Simulation summary

Q: What does DFT-PBE give for UNb3 (P4/mmm)?
A: The formation energy is 0.2 eV per atom.

Q: What does DFT-PBEsol give for NaVWO6 (Cm)?
A: The formation energy is -2.3 eV per atom.